Calculated properties

PBEsol at r²SCAN's lattice run on β-Ga₂O₃ [C2/m], N-Zn pair (NO–ZnGa), charge state +3, 4-fold coordinated Ga site and 3-fold coordinated O site, C1 symmetry but close to Cs finished: mean distance from N to 2 O neighbours (for the defect's N) = 1.373 Å